According to PET-OMAD-S (machine-learned potential), tetragonal ordered LuSe0.5S0.5 (#123) has a mixing energy relative to LuS and LuSe in the Fm-3m structure of 22.64 meV per atom.